DFT results

TASK on r2SCAN geometries run on Se-site-doped ZnSe (F-43m) with 6.9×10²⁰ As atoms per cm³ (3.12% of that sublattice), periodic dopants in charge state q = 0, undoped lattice parameters from r2SCAN, w/o SOC (remark: the same calculation in HSE06 missed its lab check) finished: ΔEBM (pristine host, rigid-band model, equal hole density) = 0.273 eV, Drude effective mass for an equal density of holes in the rigid bands of the undoped host = 0.694 m_e, unscreened plasma energy of the undoped host in the rigid-band approximation at the same hole concentration = 1.17 eV
DD-PBE0 + transition-state theory with r2SCAN prefactors run on interstitial H in amorphous In-Ga oxide (In:Ga = 1:2), 180-atom sample no. 2 (remark: a learned potential made the glass; the activation energy is too high, to judge by measurements) finished: log10 of the defect diffusion coefficient in cm²/s at 100 °C, with the Fermi level at the CBM and trapping at charge -1 = -19.7, log10 of the defect diffusion coefficient in cm²/s at 200 °C, with the Fermi level at the CBM and trapping at charge -1 = -15.7, log10 of the defect diffusion coefficient in cm²/s at 300 °C, with the Fermi level at the CBM and trapping at charge -1 = -13.1, log10 of the defect diffusion coefficient in cm²/s at 400 °C, with the Fermi level at the CBM and trapping at charge -1 = -11.3